Si(111):H (one H per top-layer Si), reaction Si-H* + AlMe3 → Si-AlMe2* + CH4 (ligand exchange on a hydrogen-ended surface), periodic cell with a 1.15 nm² cross section
functional: transition-state theory on r²SCAN+rVV10
remark: not checked against measurements
log10 surface reaction rate constant (s⁻¹, from the adsorbed state, 300 °C): 3.2
log10 surface reaction rate constant (s⁻¹, from the adsorbed state, 400 °C): 4.5

OH-terminated α-cristobalite SiO2(101), 4.9 single SiOH/nm², reaction O-H* + MoCl5 → O-MoCl4* + HCl (first ligand exchange), 1.63 nm² slab cell
functional: transition-state theory on HSE06-D3(BJ)//r²SCAN+rVV10 with a ωB97M-V cluster correction
remark: r2SCAN+rVV10 missed its lab check on barriers
log10 k_ads→TS (k in s⁻¹) at 400 °C: 8.2

otherwise H-covered Si(001)-2×1, reaction SiHCl3(g) → SiCl3* + H* (dissociative adsorption; SiCl3 goes to the Si atom and H to the Ge atom) at the two atoms of one dimer (bare Si and bare Ge), 2.36 nm² cell
functional: transition-state theory on rev-vdW-DF2//r²SCAN+rVV10
remark: r2SCAN+rVV10 missed its lab check on barriers
log10 k_ads→TS (k in s⁻¹) at 800 °C: 8.8
log10 k_ads→TS (k in s⁻¹) at 1000 °C: 9.3

NH2/NH-terminated β-Si3N4(0001) (6.0 NH2/nm², 6.0 NH/nm²), etch step (*N)2(*NH)SiCl + HF(g) + H2O(g) → (*N)2(*NH)SiF + HCl(g) + H2O(g) (HF replacing Cl, with H2O as the proton's relay), periodic slab with a lateral area of 1.50 nm²
functional: transition-state theory on rev-vdW-DF2//r²SCAN+rVV10
remark: r2SCAN+rVV10 missed its lab check on barriers
log10 of the elementary-step rate constant in s⁻¹ from the adsorbed state at T = 25 °C: -12.3
log10 of the elementary-step rate constant in s⁻¹ from the adsorbed state at T = 250 °C: -1.4
log10 of the elementary-step rate constant in s⁻¹ from the adsorbed state at T = 600 °C: 4.4

monoclinic HfO2(001) with a bridging hydroxyl coverage of 7.6 OH/nm², reaction O-H* + O-HfCl3* → (O)2HfCl2* + HCl (later ligand exchange; following O-H* + HfCl4 → O-HfCl3* + HCl; the grafted Hf is bonded to two O and one OH of the surface; one surface proton has also moved), 1.06 nm² slab cell
functional: transition-state theory on r²SCAN+rVV10
remark: this method missed its lab check on barriers; may be largely strain; the products lie above the transition state; the saddle may be that of another motion
log₁₀ of the first-order rate constant for barrier crossing at 100 °C, in s⁻¹: -5.8
log₁₀ of the first-order rate constant for barrier crossing at 200 °C, in s⁻¹: -1.6
log₁₀ of the first-order rate constant for barrier crossing at 300 °C, in s⁻¹: 1.1
log₁₀ of the first-order rate constant for barrier crossing at 400 °C, in s⁻¹: 3.0

otherwise H-passivated Ge(001) 2×1 strained +1.5% in plane, reaction Cl* + H* → HCl(g) (recombinative desorption; both atoms leave one Ge atom) with both atoms from the first of two neighbouring top atoms that aren't dimerised (GeH-Cl and GeH-H), 2.64 nm² slab cell
functional: transition-state theory on HSE06-D3(BJ)//r²SCAN+rVV10
remark: r2SCAN+rVV10 missed its lab check on barriers
log₁₀ of the first-order rate constant for barrier crossing at 300 °C, in s⁻¹: -3.4
log₁₀ of the first-order rate constant for barrier crossing at 400 °C, in s⁻¹: -0.8
log₁₀ of the first-order rate constant for barrier crossing at 500 °C, in s⁻¹: 1.1

Ru(0001) with 4.0×10¹⁴ cm⁻² F adsorbed on the terrace, etch step *RuO2F + *F → RuO2F2(g) (the Ru is an adatom, and takes F from the terrace), lateral cell area of 1.01 nm²
functional: transition-state theory on rev-vdW-DF2//r²SCAN+rVV10
remark: not checked against measurements; a higher saddle may lie on the way; a structure isn't fully relaxed; the path was followed in a higher electronic state; the products lie above the transition state
log10 of the barrier-crossing rate constant in s⁻¹ at 25 °C: 0.5
log10 of the barrier-crossing rate constant in s⁻¹ at 250 °C: 6.1
log10 of the barrier-crossing rate constant in s⁻¹ at 600 °C: 9.1